DFT results

- KSmSe<sub>2</sub> [R-3m, #166]: r2SCAN+SOC density of electronic states g(E) within roughly 0.2 eV on either side of the Fermi level 0.690 states/eV per atom, maximum site-projected spin moment 5.000 μ_B, max. abs. orbital moment on a single atom 0.517 μ_B
- Y<sub>2</sub>LuGaN [P4/mmm, #123]: HSE density of electronic states g(E) within roughly 0.2 eV on either side of the Fermi level 0.329 states/eV per atom